{"formula": "YHf₂N₃", "case": "(112̄0) slab, about 10 Å thick (on the ordered crystal's own axes)", "xc": "HSE06", "density of states within about 0.2 eV of the Fermi level [states/eV per atom]": 0.299}
{"formula": "SnSO", "sg": "P2₁3, cubic", "xc": "r2SCAN", "median energy of the optical transitions [eV]": 4.528, "energy of mixing from SnO2 and SnS2 in the Pa-3 structure [meV/atom]": 89.69}
{"formula": "HfNb2CN2", "sg": "I4mm", "case": "P substituting for C, 1 in 5", "xc": "r2SCAN", "substitution energy [eV]": 1.7}
{"formula": "Sn₄SeS₃C₄N₄F₄", "sg": "Pm, monoclinic", "xc": "optPBE-vdW", "energy of mixing from SnSCNF and SnSeCNF in the Pnma structure [meV/atom]": 0.154}
{"formula": "KMnCl3", "sg": "P4/mbm", "case": "(100) surface, 3.4 Å film", "xc": "BLYP", "remark": "not the ground state", "electron affinity [eV]": 3.6}
{"formula": "silica (SiO₂)", "sg": "Cmc2₁, orthorhombic", "case": "neutral Vac_O defect (site 1 of 5), 24-atom cell, O-rich", "xc": "LDA", "remark": "doubtful: it includes the strain energy of another functional's geometry", "defect formation energy [eV]": 5.3}
{"formula": "InAlS₂Se", "sg": "Cmc2₁, orthorhombic", "case": "2D slab, 1 layer", "xc": "rev-vdW-DF2", "calculated band gap [eV]": 1.9}
{"formula": "CaAl2O4", "sg": "P21/m", "case": "C substituting for O (site 3 of 4), 12.5% C", "xc": "PBEsol", "net spin moment of the cell [μB]": 2, "largest spin moment on one atom [μB]": 1.067}
{"formula": "Pb4SnS2Se3", "sg": "R-3m", "xc": "r2SCAN", "remark": "doubtful", "mean electron mass [m_e]": 0.14}
{"formula": "Fr2AgAuCl6", "sg": "I4/mmm", "xc": "PBEsol", "energy of formation [eV/atom]": -1.1}
{"formula": "Ba2YbReO6", "sg": "Fm-3m", "case": "neutral O vacancy, 40-atom cell, from the pure elements", "xc": "PBEsol", "defect formation energy [eV]": 5.7}
{"formula": "Ag₄SnSe₅", "sg": "I4/m, tetragonal", "xc": "HISS", "calculated band gap [eV]": 0.0}
{"formula": "Zr₄CoGa (1 0 1) surface", "sg": "P4/mcc, tetragonal", "case": "8.3 Å film", "xc": "HSE06", "remark": "doubtful: it includes the strain energy of another functional's geometry", "surface energy [J/m2]": 1.8}
{"formula": "UReB₃", "sg": "P6₃/mmc, hexagonal", "case": "La_U defect, 1 in 6", "xc": "r2SCAN", "density of states within about 0.4 eV of the Fermi level [states/eV per atom]": 0.466}
{"formula": "Zr₃Pt₃ZnAl₂ (0 1 0) surface", "sg": "Amm2, orthorhombic", "case": "12.2 Å film", "xc": "HSE06", "calculated band gap [eV]": 0.0}
{"formula": "A15 Cr₃Rh", "sg": "Pm3̄n, cubic", "case": "substitutional vanadium on the chromium site, 1 in 24", "xc": "r2SCAN", "remark": "doubtful: it includes the strain energy of another functional's geometry", "substitution energy [eV]": -3.7}